DFT results

r2SCAN+rVV10 run on NbIrTe5 (Cmcm, orthorhombic) finished: volume = 27.3 A^3/atom
DFT (r2SCAN) run on ordered In1.5Al0.5O3 (R-3, rhombohedral), temperature: 300, carriers: electrons, doping: 19 finished: best-to-worst-axis S²σ ratio at 300 K from AMSET, at the electron concentration that maximizes the best-axis S²σ = 1.1, ZT at optimal n-type doping (T = 300 K, assumed κL) = 0.11, CBM deformation potential E_def = 5.9 eV, high-frequency dielectric constant ε∞ used in the AMSET calculation = 4.0, total (electronic + ionic) dielectric constant passed to AMSET = 10.7, effective phonon energy for polar optical scattering = 72 meV
DFT (r2SCAN) run on dysprosium tantalate (C2/c, monoclinic) finished: particle elongation (Gibbs–Wulff construction) = 1.17, Wulff shape flatness = 1.37, fraction of the Wulff shape covered by the predominant {hkl} family = 32 %, area-averaged γ of the equilibrium crystal shape (ECS) = 1.12 J m-2, E_form (5 nm NP) = -3.464 eV per atom, sphericity (Wulff construction) = 0.905
DFT (r2SCAN) run on YMg8Cu4 (I4/mmm), (411) surface finished: surface formation energy = 1.09 J m-2
r2SCAN+rVV10 run on Hg3Cd8WTe12 (101) (P1, triclinic) finished: surface formation energy = 0.28 J m-2
DFT (r2SCAN) run on K3GaS3 (P2_1/c, monoclinic) finished: formation energy per atom = -1.32 eV per atom
DFT (r2SCAN) run on Sc4In2O9 (P-3c1, trigonal), interstitial fluorine atom (F_{i}) (remark: with the framework broken) finished: E_bind (single F interstitial) = 0.07 eV
r2SCAN+rVV10 run on Hf2TiSe4 (C2/m), (20-1) surface finished: WF = 3.88 eV
DFT (r2SCAN) run on Mn6AlGe (P4/mmm, tetragonal), non-spin-polarized finished: formation energy per atom = 0.32 eV per atom
r2SCAN+rVV10 run on DyCoSn2 (P4/nmm) finished: mass density = 8.89 g cm⁻³, E_hull (compound itself excluded from the hull) = 95 meV/atom, total DOS at the Fermi energy = 0.30 per eV per atom
DFT (r2SCAN) run on TiIr3Al2 (P4/mmm, tetragonal) finished: mass density = 13.49 g cm⁻³, E_hull (compound itself excluded from the hull) = 32 meV/atom, E_coh per atom = 6.56 eV per atom, total DOS at the Fermi energy = 0.31 per eV per atom
DFT (r2SCAN) run on HfWO4 (100) (Cmmm, orthorhombic) finished: surface formation energy = 1.44 J m-2
DFT (r2SCAN) run on Y3MgCu4 (R-3m, rhombohedral) finished: net spin moment = 0.00 Bohr magnetons per atom
DFT (r2SCAN) run on Pt3P2S8 (P-3m1, trigonal) finished: conduction-band effective mass = 1.11 m_0
r2SCAN+rVV10 run on ordered MgTe0.8S0.2 (I-4m2, tetragonal) finished: volume = 30.8 A^3/atom
hybrid DFT (HSE06) run on CaSnSiO5 (C2/c) finished: net spin moment = 0.00 Bohr magnetons per atom
r2SCAN+rVV10 run on Ba6AgIn3 (Amm2) finished: shear modulus μ = 8 GPa, Young modulus = 22 GPa
DFT (r2SCAN) run on Ir2Al3 (P-3m1, trigonal) finished: formation energy per atom = -0.86 eV per atom
DFT (r2SCAN) run on TlBeAsO4 (Pna21) finished: volume = 14.3 A^3/atom
r2SCAN+U run on zinc metavanadate (P-1, triclinic) finished: mass density = 4.36 g cm⁻³, E_hull (compound itself excluded from the hull) = 10 meV/atom [measured: ZnV2O6 (C2): density 4350 kg/m³]
a search for surface states (r2SCAN) run on BeGeP2 (I-42d) (remark: may differ on a face or cut of like energy) finished: calculated extent of unoccupied surface states into the band gap = 0.43 eV, calculated extent of occupied surface states into the band gap = 0.00 eV, calculated total in-gap energy width of surface states = 0.43 eV
DFT (r2SCAN) run on columbite titanium dioxide finished: mass density = 4.33 g cm⁻³, E_hull (compound itself excluded from the hull) = 8 meV/atom, E_coh per atom = 6.76 eV per atom [measured: density 4350 kg/m³ (α-PbO2 type, orthorhombic, theoretical (X-ray) density); TiO2 (phase not stated): cohesive energy 1913 kJ/mol (enthalpy of atomisation at 298.15 K)]
hybrid DFT (HSE06) run on ordered Sc0.5In0.5N (Pmc2_1, orthorhombic) finished: HSE06 minimum same-k energy spacing from the lowest conduction band to the next near the conduction band minimum (up to 5 eV) = 1.91 eV
DFT (PBEsol) run on Nb14S5 (Pnma), (100) surface finished: surface formation energy = 1.92 J m-2
DFT (r2SCAN) run on Nd2Ir (Pnma, orthorhombic) finished: mass density = 9.98 g cm⁻³, E_hull (compound itself excluded from the hull) = -3 meV/atom, total DOS at the Fermi energy = 0.72 per eV per atom
DFT (r2SCAN) run on Sr3CoN3 (P6_3/m, hexagonal) (remark: the magnetic order is undecided) finished: maximum on-site magnetic moment = 2.21 μ_B, volume magnetization μ0M = 0.00 T
DFT (r2SCAN) run on K2Mn2C12O12·2H2O (P2_1/c, monoclinic) finished: shear modulus μ = 13 GPa, Young modulus = 35 GPa
DFT (r2SCAN) run on ScP5 (10-2) (P2_1/m, monoclinic) finished: surface formation energy = 0.77 J m-2
DFT (PBEsol) run on V3CAs (130) (Cmcm, orthorhombic) finished: WF = 4.35 eV
DFT (r2SCAN) run on ScMnPt6 (112) (P4/mmm, tetragonal) finished: WF = 4.93 eV
DFT (r2SCAN) run on Au2TiAl (110) (Fm-3m, cubic) finished: surface formation energy = 1.37 J m-2
r2SCAN+U run on Li2CuCo2O6 (C2/m, monoclinic) finished: formation energy per atom = -1.30 eV per atom